## Sc3Au2Sn3 (space group P-62m), on the lattice of Sc3Ir2Sn3
DFT-HSE06 results
density of states within about 0.2 eV of the Fermi energy: 0.441 states/eV per atom

## ZnYSn2 (space group P4/mmm)
DFT-HSE06 results
remark: doubtful: the k-mesh, or the interpolation on it, may be too coarse
density of states within about 0.2 eV of the Fermi energy: 0.469 states/eV per atom
⟨v_F⟩: 6.386 10⁵ m/s

## V2In (space group I4/mmm)
DFT (LDA) results
density of states within about 0.2 eV of the Fermi energy: 0.700 states/eV per atom
⟨v_F⟩: 3.482 10⁵ m/s

## Ca2Pd3Si (space group R-3m), +2% biaxial strain in the (11-20) plane, other dimensions held
optPBE-vdW results
density of states within about 0.2 eV of the Fermi energy: 0.318 states/eV per atom
strain energy E_s: 9.749 meV/atom
half-trace of the in-plane stress tensor (compression negative): 3.999 GPa

## ZrMoNiSi3 (space group Amm2)
MS-B86bl results
density of states within about 0.2 eV of the Fermi energy: 0.423 states/eV per atom

## CaLi2InS4 (space group I-42m)
BEEF-vdW results
density of states within about 0.2 eV of the Fermi energy: 0.975 states/eV per atom

## Ca2PdAu (space group Fm-3m), +0.5% biaxial strain in the (110) plane
DFT-HSE06 results
density of states within about 0.2 eV of the Fermi energy: 0.337 states/eV per atom
⟨v_F⟩: 8.570 10⁵ m/s
strain energy E_s: 0.247 meV/atom
half-trace of the in-plane stress tensor (compression negative): 0.385 GPa

## NbAu5 (space group Cmmm)
DFT-HSE06 results
remark: doubtful: the average over energy may be far from the value at the Fermi level itself, and can even change the other way
density of states within about 0.2 eV of the Fermi energy: 0.618 states/eV per atom

## GeSnS3Te (space group P3m1)
r2SCAN+rVV10 results
density of states within about 0.2 eV of the Fermi energy: 0.267 states/eV per atom

## CdCo2P2 (space group I4/mmm), (100) plane strained biaxially by +1.5%, remaining dimensions unchanged
r2SCAN+SOC results
density of states within about 0.2 eV of the Fermi energy: 0.642 states/eV per atom
strain energy E_s: 6.656 meV/atom
half-trace of the in-plane stress tensor (compression negative): 5.138 GPa

## Ca2Mg3Pd (space group R-3m)
WC results
remark: doubtful
density of states within about 0.2 eV of the Fermi energy: 0.549 states/eV per atom

## Sr2RuRhGe2 (space group P-4m2)
PBEsol+SOC results
density of states within about 0.2 eV of the Fermi energy: 0.572 states/eV per atom